Relaxed structures from a DFT study of Ru on Sc's site at the coherent twin boundary on (111) in Al3Sc (Pm-3m); a mirror twin

They can include metastable forms, forms that only their symmetry keeps from distorting, and reference structures, such as a clean host or a free molecule. Many lattices were held, and may come from another functional. Learned potentials proposed many of the starting structures, and made any amorphous part.

A periodic cell with the fault and a point defect at one site (126 Al, 1 Ru and 41 Sc atoms), relaxed in r2SCAN:
168
Lattice="8.668 -5.0045 0 0 10.0089 0 0 0 32.944" pbc="T T T"
Sc 5.779 -3.336 1.249
Al 7.222 -0.833 1.244
Al 7.225 4.171 1.244
Sc 0 6.673 1.249
Al 2.889 6.671 1.244
Al 1.444 -0.832 1.25
Al 4.335 -0.832 1.25
Al 0.002 1.666 1.25
Sc 2.889 1.668 1.276
Al 5.777 1.666 1.25
Al 1.447 4.17 1.25
Al 4.332 4.17 1.25
Al 7.219 -2.501 3.607
Sc 0.005 0.003 3.62
Al 2.889 0.007 3.642
Sc 5.774 0.003 3.62
Al 8.665 0.003 3.607
Al 1.45 2.499 3.642
Al 4.328 2.499 3.642
Al 7.228 2.504 3.607
Sc 2.889 4.999 3.62
Al 5.782 5.007 3.607
Al 1.444 7.502 3.607
Al 4.335 7.502 3.607
Al 7.256 -4.155 5.978
Al 5.749 -1.647 5.978
Sc 8.613 -1.636 5.96
Al 7.19 0.849 5.978
Al 1.486 0.858 6.044
Al 4.293 0.858 6.044
Al 2.889 3.289 6.044
Sc 5.834 3.368 5.96
Al 1.448 5.803 5.978
Al 4.331 5.803 5.978
Sc 2.889 8.277 5.96
Al 0.029 8.362 5.978
Sc 5.779 -3.336 8.291
Al 7.085 -0.754 8.291
Al 1.445 -0.742 8.291
Al 4.333 -0.742 8.291
Al 0.08 1.623 8.291
Al 5.699 1.623 8.291
Ru 2.889 1.668 8.291
Al 1.524 4.124 8.291
Al 4.255 4.124 8.291
Al 7.362 4.25 8.291
Al 2.889 6.513 8.291
Sc 0 6.673 8.291
Al 1.486 0.858 10.538
Al 4.293 0.858 10.538
Al 2.889 3.289 10.538
Al 7.256 -4.155 10.604
Al 5.749 -1.647 10.604
Sc 8.613 -1.636 10.622
Al 7.19 0.849 10.604
Sc 5.834 3.368 10.622
Al 1.448 5.803 10.604
Al 4.331 5.803 10.604
Sc 2.889 8.277 10.622
Al 0.029 8.362 10.604
Al 2.889 0.007 12.94
Al 1.45 2.499 12.94
Al 4.328 2.499 12.94
Al 7.219 -2.501 12.974
Sc 0.005 0.003 12.961
Sc 5.774 0.003 12.961
Al 8.665 0.003 12.974
Al 7.228 2.504 12.974
Sc 2.889 4.999 12.961
Al 5.782 5.007 12.974
Al 1.444 7.502 12.974
Al 4.335 7.502 12.974
Sc 5.779 -3.336 15.333
Al 1.444 -0.832 15.331
Al 4.335 -0.832 15.331
Al 7.222 -0.833 15.337
Al 0.002 1.666 15.331
Sc 2.889 1.668 15.306
Al 5.777 1.666 15.331
Al 1.447 4.17 15.331
Al 4.332 4.17 15.331
Al 7.225 4.171 15.337
Sc 0 6.673 15.333
Al 2.889 6.671 15.337
Al 7.225 -4.171 17.696
Sc 2.889 -1.669 17.695
Al 5.779 -1.666 17.696
Al 1.444 0.834 17.69
Al 4.334 0.834 17.69
Al 7.222 0.833 17.696
Sc -0.001 3.337 17.695
Al 2.889 3.337 17.69
Sc 5.779 3.337 17.695
Al 1.446 5.837 17.696
Al 4.332 5.837 17.696
Al 0 8.343 17.696
Al 4.332 -2.501 20.059
Al 7.225 -2.501 20.059
Sc 0.001 0.001 20.067
Al 2.889 -0.001 20.057
Sc 5.778 0.001 20.067
Al 1.444 2.503 20.057
Al 4.335 2.503 20.057
Al 7.221 2.504 20.059
Al 0 5.002 20.059
Sc 2.889 5.003 20.067
Al 5.779 5.002 20.059
Al 1.447 7.508 20.059
Sc 5.779 -3.336 22.431
Al 1.447 -0.835 22.415
Al 4.332 -0.835 22.415
Al 7.225 -0.835 22.415
Al 0 1.67 22.415
Sc 2.889 1.668 22.429
Al 5.778 1.67 22.415
Al 1.443 4.169 22.415
Al 4.335 4.169 22.415
Al 7.222 4.17 22.415
Sc 0 6.673 22.431
Al 2.889 6.674 22.415
Al 7.298 -4.213 24.763
Sc 2.889 -1.669 24.763
Al 5.778 -1.583 24.763
Al 1.372 0.792 24.763
Al 4.407 0.792 24.763
Al 7.149 0.792 24.763
Sc -0.001 3.337 24.763
Sc 5.779 3.337 24.763
Al 2.889 3.42 24.763
Al 1.519 5.795 24.763
Al 4.26 5.795 24.763
Al 0 8.426 24.763
Sc 5.779 -3.336 27.095
Al 1.447 -0.835 27.111
Al 4.332 -0.835 27.111
Al 7.225 -0.835 27.111
Al 0 1.67 27.111
Sc 2.889 1.668 27.097
Al 5.778 1.67 27.111
Al 1.443 4.169 27.111
Al 4.335 4.169 27.111
Al 7.222 4.17 27.111
Sc 0 6.673 27.095
Al 2.889 6.674 27.111
Al 4.332 -2.501 29.467
Al 7.225 -2.501 29.467
Sc 0.001 0.001 29.459
Al 2.889 -0.001 29.469
Sc 5.778 0.001 29.459
Al 1.444 2.503 29.469
Al 4.335 2.503 29.469
Al 7.221 2.504 29.467
Al 0 5.002 29.467
Sc 2.889 5.003 29.459
Al 5.779 5.002 29.467
Al 1.447 7.508 29.467
Al 7.225 -4.171 31.83
Sc 2.889 -1.669 31.831
Al 5.779 -1.666 31.83
Al 1.444 0.834 31.836
Al 4.334 0.834 31.836
Al 7.222 0.833 31.83
Sc -0.001 3.337 31.831
Al 2.889 3.337 31.836
Sc 5.779 3.337 31.831
Al 1.446 5.837 31.83
Al 4.332 5.837 31.83
Al 0 8.343 31.83

A periodic cell with the fault and a point defect at one site (126 Al, 1 Ru and 41 Sc atoms), relaxed in r2SCAN:
168
Lattice="8.668 -5.0045 0 0 10.0089 0 0 0 32.944" pbc="T T T"
Sc 5.734 -3.311 1.215
Sc 2.934 1.694 1.215
Sc 0 6.621 1.215
Al 7.229 -0.86 1.253
Al 1.39 -0.802 1.292
Al 4.309 -0.826 1.253
Al 0 1.605 1.292
Al 5.798 1.686 1.253
Al 1.439 4.145 1.253
Al 4.359 4.178 1.253
Al 7.278 4.202 1.292
Al 2.87 6.691 1.253
Al 7.272 -2.608 3.587
Al 4.33 -2.5 3.592
Al 2.774 0.01 3.587
Sc 5.779 0 3.6
Al 1.396 2.397 3.587
Al 4.338 2.505 3.592
Al 7.29 2.597 3.587
Al 0 5 3.592
Sc 2.889 5.004 3.6
Al 5.894 5.015 3.587
Al 1.378 7.602 3.587
Ru 0 0 4.098
Al 5.783 -1.682 5.927
Al 4.32 0.837 5.927
Al 7.233 0.845 5.927
Al 2.885 3.323 5.927
Al 1.435 5.849 5.927
Al 4.348 5.841 5.927
Al 7.221 -4.169 5.964
Sc 2.913 -1.682 5.964
Al 1.447 0.835 5.964
Sc 5.755 3.323 5.964
Sc 0 3.363 5.964
Al 0 8.338 5.964
Sc 5.78 -3.337 8.285
Al 1.376 -0.795 8.285
Al 4.414 -0.794 8.284
Al 7.148 -0.785 8.284
Al 0 1.589 8.285
Al 5.773 1.578 8.284
Sc 2.888 1.667 8.285
Al 1.52 4.22 8.284
Al 4.254 4.211 8.284
Al 7.292 4.21 8.285
Al 2.895 6.583 8.284
Sc 0 6.675 8.285
Al 7.22 -4.168 10.629
Sc 2.889 -1.668 10.608
Al 5.778 -1.669 10.627
Al 1.448 0.836 10.629
Al 4.334 0.835 10.627
Al 7.224 0.834 10.627
Sc 0 3.335 10.608
Al 2.89 3.336 10.627
Sc 5.779 3.337 10.608
Al 1.444 5.838 10.627
Al 4.334 5.839 10.627
Al 0 8.337 10.629
Al 4.335 -2.503 12.978
Al 7.223 -2.503 12.979
Sc 0 0 12.97
Al 2.889 0.001 12.979
Sc 5.779 0 12.971
Al 1.445 2.502 12.979
Al 4.333 2.502 12.978
Al 7.224 2.502 12.979
Al 0 5.006 12.978
Sc 2.889 5.004 12.971
Al 5.779 5.005 12.979
Al 1.444 7.506 12.979
Sc 5.778 -3.336 15.341
Al 1.443 -0.833 15.34
Al 4.335 -0.834 15.339
Al 7.222 -0.833 15.339
Al 0 1.666 15.34
Sc 2.89 1.669 15.341
Al 5.778 1.667 15.339
Al 1.446 4.171 15.339
Al 4.333 4.171 15.339
Al 7.225 4.171 15.34
Sc 0 6.672 15.341
Al 2.89 6.671 15.339
Al 7.225 -4.171 17.7
Sc 2.89 -1.669 17.696
Al 5.779 -1.667 17.7
Al 1.443 0.833 17.7
Al 4.335 0.833 17.7
Al 7.222 0.834 17.7
Sc 0 3.337 17.696
Al 2.889 3.338 17.7
Sc 5.778 3.336 17.696
Al 1.446 5.838 17.7
Al 4.333 5.837 17.7
Al 0 8.343 17.7
Al 4.332 -2.501 20.061
Al 7.225 -2.501 20.061
Sc 0 0 20.069
Al 2.889 -0.002 20.061
Sc 5.779 0 20.069
Al 1.443 2.503 20.061
Al 4.336 2.503 20.061
Al 7.222 2.503 20.061
Al 0 5.002 20.061
Sc 2.889 5.004 20.069
Al 5.779 5.003 20.061
Al 1.446 7.507 20.061
Sc 5.778 -3.336 22.431
Al 1.447 -0.836 22.413
Al 4.332 -0.835 22.414
Al 7.225 -0.835 22.414
Al 0 1.671 22.413
Sc 2.89 1.668 22.431
Al 5.779 1.67 22.414
Al 1.443 4.169 22.414
Al 4.336 4.169 22.414
Al 7.221 4.169 22.413
Sc 0 6.672 22.431
Al 2.889 6.675 22.414
Al 7.297 -4.213 24.761
Sc 2.888 -1.667 24.759
Al 5.778 -1.583 24.761
Al 1.371 0.791 24.761
Al 4.408 0.792 24.761
Al 7.15 0.791 24.761
Sc 0 3.335 24.759
Sc 5.78 3.337 24.759
Al 2.89 3.422 24.761
Al 1.518 5.795 24.761
Al 4.26 5.796 24.761
Al 0 8.426 24.761
Sc 5.778 -3.336 27.085
Al 1.445 -0.834 27.109
Al 4.332 -0.836 27.106
Al 7.226 -0.835 27.106
Al 0 1.669 27.109
Sc 2.89 1.668 27.085
Al 5.778 1.671 27.106
Al 1.442 4.169 27.106
Al 4.336 4.169 27.106
Al 7.223 4.17 27.109
Sc 0 6.672 27.085
Al 2.89 6.675 27.106
Al 4.333 -2.502 29.453
Al 7.224 -2.502 29.457
Sc 0 0 29.474
Al 2.889 -0.001 29.457
Sc 5.779 0 29.453
Al 1.444 2.503 29.457
Al 4.335 2.503 29.453
Al 7.222 2.503 29.457
Al 0 5.003 29.453
Sc 2.889 5.004 29.453
Al 5.779 5.003 29.457
Al 1.446 7.507 29.457
Al 7.224 -4.171 31.837
Sc 2.891 -1.669 31.818
Al 5.781 -1.666 31.818
Al 1.444 0.834 31.837
Al 4.335 0.831 31.818
Al 7.22 0.834 31.818
Sc 0 3.339 31.818
Al 2.887 3.339 31.818
Sc 5.777 3.335 31.818
Al 1.448 5.839 31.818
Al 4.333 5.836 31.818
Al 0 8.341 31.837

A periodic cell with the fault and a point defect at one site (126 Al, 1 Ru and 41 Sc atoms), relaxed in r2SCAN:
168
Lattice="8.668 -5.0045 0 0 10.0089 0 0 0 32.944" pbc="T T T"
Sc 5.779 -3.336 1.233
Al 1.485 -0.762 1.237
Al 4.293 -0.762 1.237
Al 7.221 -0.833 1.237
Al 0.083 1.667 1.237
Ru 2.889 1.668 1.233
Al 5.696 1.667 1.237
Al 1.487 4.099 1.237
Al 4.292 4.099 1.237
Al 7.226 4.172 1.237
Sc 0 6.673 1.233
Al 2.889 6.67 1.237
Al 2.889 0.051 3.514
Al 1.488 2.477 3.514
Al 4.29 2.477 3.514
Al 4.329 -2.479 3.569
Al 7.246 -2.51 3.569
Sc 5.822 -0.025 3.606
Al 7.2 2.495 3.569
Al 0.018 4.988 3.569
Al 5.761 4.988 3.569
Sc 8.625 4.98 3.606
Sc 2.889 5.054 3.606
Al 1.45 7.53 3.569
Al 7.221 -4.17 5.935
Sc 2.889 -1.666 5.949
Al 5.779 -1.67 5.935
Al 1.452 0.838 5.901
Al 4.327 0.838 5.901
Al 7.225 0.834 5.935
Sc 0.002 3.335 5.949
Al 2.889 3.328 5.901
Sc 5.777 3.335 5.949
Al 1.443 5.84 5.935
Al 4.335 5.84 5.935
Al -0.001 8.339 5.935
Sc 2.889 1.668 8.249
Sc 5.779 -3.336 8.274
Al 1.373 -0.791 8.277
Al 4.405 -0.791 8.277
Al 7.149 -0.791 8.28
Al 0.002 1.585 8.277
Al 5.777 1.585 8.277
Al 1.518 4.211 8.277
Al 4.261 4.211 8.277
Al 7.298 4.213 8.28
Al 2.889 6.587 8.28
Sc 0 6.673 8.274
Al 7.224 -4.17 10.621
Sc 2.889 -1.669 10.61
Al 5.777 -1.668 10.621
Al 1.446 0.835 10.62
Al 4.332 0.835 10.62
Al 7.222 0.835 10.621
Sc -0.001 3.337 10.61
Al 2.889 3.334 10.62
Sc 5.779 3.337 10.61
Al 1.444 5.837 10.621
Al 4.334 5.837 10.621
Al 0.001 8.341 10.621
Al 4.334 -2.502 12.98
Al 7.223 -2.503 12.98
Sc 0.001 0 12.971
Al 2.889 0.003 12.976
Sc 5.778 0 12.971
Al 1.447 2.501 12.976
Al 4.331 2.501 12.976
Al 7.223 2.502 12.98
Al 0 5.005 12.98
Sc 2.889 5.004 12.971
Al 5.778 5.005 12.98
Al 1.444 7.507 12.98
Sc 5.779 -3.336 15.344
Al 1.444 -0.834 15.342
Al 4.335 -0.834 15.342
Al 7.223 -0.834 15.342
Al 0 1.668 15.342
Sc 2.889 1.668 15.344
Al 5.779 1.668 15.342
Al 1.445 4.171 15.342
Al 4.333 4.171 15.342
Al 7.224 4.171 15.342
Sc 0 6.673 15.344
Al 2.889 6.672 15.342
Al 7.225 -4.171 17.706
Sc 2.889 -1.669 17.704
Al 5.779 -1.667 17.706
Al 1.444 0.834 17.706
Al 4.335 0.834 17.706
Al 7.222 0.833 17.706
Sc -0.001 3.337 17.704
Al 2.889 3.337 17.706
Sc 5.779 3.337 17.704
Al 1.446 5.838 17.706
Al 4.333 5.838 17.706
Al 0 8.342 17.706
Al 4.332 -2.501 20.071
Al 7.225 -2.501 20.071
Sc 0 0 20.078
Al 2.889 -0.002 20.069
Sc 5.778 0 20.078
Al 1.443 2.503 20.069
Al 4.336 2.503 20.069
Al 7.222 2.503 20.071
Al 0 5.003 20.071
Sc 2.889 5.004 20.078
Al 5.779 5.003 20.071
Al 1.446 7.507 20.071
Sc 5.779 -3.336 22.447
Al 1.447 -0.835 22.425
Al 4.332 -0.835 22.425
Al 7.224 -0.834 22.424
Al 0.001 1.671 22.425
Sc 2.889 1.668 22.435
Al 5.778 1.671 22.425
Al 1.443 4.169 22.425
Al 4.336 4.169 22.425
Al 7.223 4.17 22.424
Sc 0 6.673 22.447
Al 2.889 6.673 22.424
Al 7.301 -4.212 24.774
Sc 8.665 -1.667 24.771
Al 5.776 -1.58 24.774
Al 1.38 0.797 24.777
Al 4.399 0.797 24.777
Al 7.146 0.792 24.774
Sc 5.781 3.338 24.771
Al 2.889 3.411 24.777
Al 1.52 5.792 24.774
Al 4.259 5.792 24.774
Sc 2.889 8.338 24.771
Al 0.002 8.429 24.774
Sc 5.779 -3.336 27.104
Al 1.446 -0.832 27.121
Al 4.332 -0.832 27.121
Al 7.224 -0.835 27.117
Al 0.002 1.669 27.121
Sc 2.889 1.668 27.142
Al 5.776 1.669 27.121
Al 1.445 4.168 27.121
Al 4.333 4.168 27.121
Al 7.222 4.17 27.117
Sc 0 6.673 27.104
Al 2.889 6.674 27.117
Al 7.224 -2.501 29.472
Sc 0.002 0.001 29.469
Al 2.889 0.006 29.508
Sc 5.776 0.001 29.469
Al 8.667 -0.001 29.472
Al 1.45 2.499 29.508
Al 4.329 2.499 29.508
Al 7.223 2.504 29.472
Sc 2.889 5.002 29.469
Al 5.78 5.003 29.472
Al 1.446 7.506 29.472
Al 4.333 7.506 29.472
Al 7.25 -4.165 31.847
Al 5.76 -1.648 31.847
Sc 8.625 -1.644 31.821
Al 7.196 0.84 31.847
Sc 5.821 3.361 31.821
Al 1.453 5.813 31.847
Al 4.325 5.813 31.847
Sc 2.889 8.292 31.821
Al 0.018 8.361 31.847
Al 1.488 0.859 31.902
Al 4.291 0.859 31.902
Al 2.889 3.287 31.902

A periodic cell with the fault and a point defect at one site (126 Al, 1 Ru and 41 Sc atoms), relaxed in r2SCAN:
168
Lattice="8.668 -5.0045 0 0 10.0089 0 0 0 32.944" pbc="T T T"
Sc 5.778 -3.33 1.236
Al 1.443 -0.827 1.24
Al 4.335 -0.827 1.24
Al 7.221 -0.827 1.24
Al 0 1.672 1.24
Sc 2.889 1.674 1.248
Al 5.778 1.672 1.24
Al 1.446 4.177 1.24
Al 4.331 4.177 1.241
Al 7.225 4.177 1.24
Sc -0.001 6.679 1.235
Al 2.889 6.676 1.24
Al 7.216 -2.493 3.598
Sc 0.006 0.008 3.611
Al 2.889 0.002 3.608
Sc 5.773 0.008 3.611
Al 8.66 0.009 3.598
Al 1.442 2.508 3.608
Al 4.336 2.508 3.609
Al 7.231 2.511 3.598
Sc 2.889 5.003 3.611
Al 5.786 5.013 3.598
Al 1.444 7.502 3.597
Al 4.334 7.503 3.598
Al 7.246 -4.159 5.97
Al 5.759 -1.65 5.97
Sc 8.631 -1.644 5.956
Al 1.454 0.842 5.966
Al 4.322 0.843 5.969
Al 7.2 0.846 5.97
Al 2.889 3.326 5.969
Sc 5.815 3.36 5.958
Al 1.449 5.817 5.97
Al 4.331 5.817 5.97
Sc 2.89 8.301 5.956
Al 0.019 8.358 5.97
Ru 2.881 1.665 7.911
Sc 5.78 -3.335 8.294
Al 7.086 -0.753 8.29
Al 1.46 -0.724 8.297
Al 4.319 -0.723 8.298
Al 0.103 1.627 8.298
Al 5.675 1.627 8.298
Al 1.533 4.103 8.298
Al 4.247 4.103 8.298
Al 7.361 4.251 8.29
Al 2.89 6.514 8.29
Sc 0.001 6.673 8.293
Al 1.5 0.865 10.545
Al 4.28 0.865 10.546
Al 2.89 3.273 10.545
Al 7.26 -4.153 10.61
Al 5.746 -1.646 10.61
Sc 8.607 -1.633 10.636
Al 7.188 0.852 10.61
Sc 5.841 3.371 10.635
Al 1.448 5.798 10.61
Al 4.333 5.798 10.61
Sc 2.89 8.268 10.635
Al 0.034 8.363 10.61
Al 4.337 -2.505 12.983
Al 7.222 -2.504 12.983
Al 2.89 0.002 12.954
Sc 5.78 -0.001 12.975
Al 1.448 2.5 12.954
Al 4.332 2.5 12.954
Al 7.226 2.5 12.983
Al 0.001 5.006 12.983
Sc 2.891 5.004 12.975
Al 5.78 5.006 12.983
Al 1.444 7.504 12.983
Sc 0 10.007 12.975
Sc 5.779 -3.337 15.341
Al 1.446 -0.833 15.34
Al 4.334 -0.833 15.34
Al 7.223 -0.834 15.349
Al 0.002 1.667 15.34
Sc 2.89 1.667 15.313
Al 5.777 1.667 15.34
Al 1.446 4.168 15.34
Al 4.333 4.168 15.34
Al 7.225 4.17 15.349
Sc 0.001 6.671 15.341
Al 2.89 6.671 15.349
Al 7.225 -4.172 17.702
Al 5.778 -1.666 17.702
Sc 8.667 -1.668 17.704
Al 1.445 0.834 17.697
Al 4.333 0.834 17.697
Al 7.221 0.833 17.702
Al 2.889 3.336 17.697
Sc 5.779 3.336 17.704
Al 1.446 5.837 17.703
Al 4.331 5.837 17.703
Al -0.001 8.343 17.702
Sc 2.889 8.34 17.704
Al 4.331 -2.5 20.063
Al 7.224 -2.5 20.063
Sc -0.001 0.002 20.072
Al 2.888 0 20.062
Sc 5.776 0.002 20.072
Al 8.666 -0.001 20.063
Al 1.442 2.504 20.062
Al 4.334 2.504 20.062
Al 7.22 2.505 20.063
Sc 2.888 5.005 20.072
Al 5.778 5.004 20.063
Al 1.445 7.509 20.063
Sc 5.776 -3.333 22.433
Al 8.667 -3.332 22.417
Al 1.444 -0.831 22.417
Al 4.33 -0.831 22.417
Al 7.222 -0.832 22.417
Sc 2.887 1.671 22.432
Al 5.776 1.673 22.417
Sc 8.666 1.671 22.433
Al 1.441 4.172 22.417
Al 4.333 4.172 22.417
Al 7.22 4.173 22.417
Al 2.887 6.677 22.417
Al 7.295 -4.208 24.763
Sc 2.886 -1.664 24.763
Sc 8.664 -1.663 24.763
Al 5.775 -1.578 24.762
Al 1.369 0.797 24.763
Al 4.404 0.797 24.763
Al 7.146 0.796 24.762
Sc 5.777 3.341 24.763
Al 2.887 3.425 24.763
Al 8.666 3.427 24.762
Al 1.516 5.8 24.763
Al 4.257 5.8 24.763
Sc 5.776 -3.33 27.09
Al 8.665 -3.328 27.108
Al 1.444 -0.829 27.109
Al 4.329 -0.829 27.108
Al 7.222 -0.829 27.109
Sc 2.886 1.675 27.093
Al 5.776 1.676 27.109
Sc 8.665 1.674 27.09
Al 1.44 4.175 27.108
Al 4.333 4.175 27.108
Al 7.219 4.176 27.109
Al 2.887 6.68 27.109
Sc 8.666 -4.997 29.454
Al 4.33 -2.494 29.461
Al 7.223 -2.494 29.461
Al 2.887 0.005 29.463
Sc 5.776 0.007 29.454
Al 8.666 0.004 29.461
Al 1.441 2.51 29.463
Al 4.333 2.51 29.463
Al 7.219 2.51 29.461
Sc 2.887 5.011 29.454
Al 5.776 5.009 29.461
Al 1.444 7.515 29.461
Al 7.223 -4.164 31.822
Sc 2.888 -1.662 31.825
Al 5.777 -1.661 31.822
Sc 8.666 -1.661 31.825
Al 1.442 0.84 31.825
Al 4.334 0.84 31.826
Al 7.221 0.84 31.822
Al 2.888 3.345 31.825
Sc 5.778 3.343 31.825
Al 8.666 3.344 31.822
Al 1.444 5.845 31.822
Al 4.332 5.845 31.822

A periodic cell with the fault and a point defect at one site (126 Al, 1 Ru and 41 Sc atoms), relaxed in r2SCAN:
168
Lattice="8.668 -5.0045 0 0 10.0089 0 0 0 32.944" pbc="T T T"
Sc 5.779 -3.337 1.231
Al 1.449 -0.83 1.233
Al 4.336 -0.84 1.233
Al 7.222 -0.84 1.233
Al 0.006 1.669 1.233
Sc 2.89 1.668 1.231
Al 5.779 1.663 1.231
Al 1.441 4.175 1.233
Al 4.33 4.173 1.231
Al 7.227 4.173 1.231
Sc -0.001 6.673 1.231
Al 2.884 6.674 1.233
Al 7.212 -2.517 3.611
Sc 0.021 0.012 3.594
Al 2.896 0.016 3.611
Sc 5.779 -0.024 3.594
Al 8.661 0.016 3.611
Al 1.463 2.5 3.611
Al 4.339 2.505 3.566
Al 7.219 2.505 3.566
Sc 2.869 5.016 3.594
Al 5.779 4.999 3.566
Al 1.427 7.504 3.611
Al 4.345 7.492 3.611
Ru 5.779 3.336 5.473
Al 5.779 -1.661 5.946
Al 1.438 0.83 5.946
Al 4.378 0.945 5.948
Al 7.18 0.945 5.948
Al 3.008 3.318 5.948
Al 8.55 3.318 5.948
Al 4.409 5.745 5.948
Al 7.149 5.745 5.948
Al 1.451 5.835 5.946
Sc 2.889 -1.668 5.972
Sc 0 3.336 5.972
Al 5.779 1.722 8.219
Al 4.381 4.143 8.219
Al 7.176 4.143 8.219
Al 8.626 -3.456 8.258
Sc 5.779 -3.265 8.319
Al 4.416 -0.738 8.258
Al 7.141 -0.738 8.258
Sc 2.828 1.632 8.319
Al 1.569 4.193 8.258
Sc 0.062 6.637 8.319
Al 2.932 6.553 8.258
Al 1.32 9.198 8.258
Sc 2.889 -1.668 10.577
Al 5.779 -1.644 10.647
Al 1.423 0.822 10.647
Al 4.329 0.842 10.645
Al 7.228 0.842 10.645
Sc 0 3.336 10.577
Al 2.894 3.328 10.645
Sc 5.779 3.336 10.618
Al 8.663 3.328 10.645
Al 1.466 5.826 10.647
Al 4.343 5.838 10.645
Al 7.214 5.838 10.645
Al 4.335 -2.502 12.98
Al 7.222 -2.502 12.98
Al 2.889 0.001 12.98
Sc 5.779 0.005 12.989
Al 1.445 2.501 12.98
Al 4.332 2.501 12.997
Al 7.226 2.501 12.997
Al 0.001 5.005 12.98
Sc 2.894 5.002 12.989
Al 5.779 5.007 12.997
Sc 8.663 5.002 12.989
Al 1.444 7.505 12.98
Al 1.443 -0.834 15.346
Al 4.336 -0.833 15.346
Al 7.222 -0.833 15.346
Al -0.001 1.666 15.346
Al 5.779 1.669 15.35
Al 1.447 4.171 15.346
Al 4.335 4.17 15.35
Al 7.222 4.17 15.35
Al 2.89 6.67 15.346
Sc 5.779 -3.335 15.355
Sc 2.888 1.667 15.355
Sc 0.002 6.672 15.355
Sc 2.889 -1.668 17.702
Al 5.779 -1.668 17.711
Al 1.445 0.834 17.711
Al 4.335 0.835 17.71
Al 7.222 0.835 17.71
Sc 0 3.336 17.702
Al 2.89 3.337 17.71
Sc 5.779 3.336 17.706
Al 8.667 3.337 17.71
Al 1.445 5.838 17.711
Al 4.334 5.837 17.71
Al 7.223 5.837 17.71
Al 4.333 -2.502 20.068
Al 7.224 -2.502 20.068
Sc 0.001 0 20.076
Al 2.889 -0.001 20.068
Sc 5.779 -0.002 20.076
Al 1.444 2.502 20.068
Al 4.335 2.503 20.068
Al 7.222 2.503 20.068
Al 0 5.003 20.068
Sc 2.888 5.005 20.076
Al 5.779 5.003 20.068
Al 1.446 7.507 20.068
Sc 5.779 -3.336 22.438
Al 1.446 -0.836 22.419
Al 4.332 -0.835 22.419
Al 7.225 -0.835 22.419
Al -0.001 1.67 22.419
Sc 2.889 1.668 22.438
Al 5.779 1.67 22.419
Al 1.443 4.169 22.419
Al 4.335 4.169 22.419
Al 7.222 4.169 22.419
Sc 0 6.672 22.438
Al 2.89 6.674 22.419
Al 7.297 -4.214 24.763
Sc 2.889 -1.668 24.762
Al 5.779 -1.582 24.763
Al 1.37 0.791 24.763
Al 4.409 0.792 24.763
Al 7.149 0.792 24.763
Sc 0 3.336 24.762
Sc 5.779 3.336 24.762
Al 2.89 3.422 24.763
Al 1.519 5.795 24.763
Al 4.26 5.795 24.763
Al -0.001 8.426 24.763
Sc 5.779 -3.336 27.088
Al 1.445 -0.835 27.106
Al 4.333 -0.834 27.106
Al 7.224 -0.834 27.106
Al 0 1.669 27.106
Sc 2.889 1.667 27.088
Al 5.779 1.671 27.106
Al 1.444 4.169 27.106
Al 4.337 4.169 27.106
Al 7.221 4.169 27.106
Sc 0.001 6.672 27.088
Al 2.89 6.673 27.106
Al 4.333 -2.501 29.457
Al 7.224 -2.501 29.457
Sc 0 0 29.451
Al 2.888 -0.002 29.457
Sc 5.779 0 29.451
Al 1.443 2.502 29.457
Al 4.335 2.502 29.457
Al 7.223 2.502 29.457
Al 0.001 5.003 29.457
Sc 2.89 5.004 29.451
Al 5.779 5.004 29.457
Al 1.447 7.506 29.457
Al 7.223 -4.171 31.817
Sc 2.889 -1.668 31.82
Al 5.779 -1.668 31.818
Al 1.445 0.834 31.818
Al 4.334 0.834 31.817
Al 7.223 0.834 31.817
Sc 0 3.336 31.82
Al 2.89 3.336 31.817
Sc 5.779 3.336 31.821
Al 1.445 5.838 31.818
Al 4.334 5.838 31.817
Al 0 8.34 31.817
